At the PET-OMat-S (machine-learned potential) level, La2 Mn1 O4 (I4/mmm) (remark: not the ground state) shows an elastic constant C44 of 29.39 GPa, a Poisson's ratio (Hill average) of 0.320, a longitudinal speed of sound in a polycrystal of 5.438 km/s, a transverse speed of sound in a polycrystal of 2.800 km/s and an elastic Debye temperature of 376.5 K.

At the PET-MAD-S 1.6 (machine-learned potential) level, In1 La1 N4 Sc2 (P4/mmm) shows an energy of formation of -1.25 eV/atom.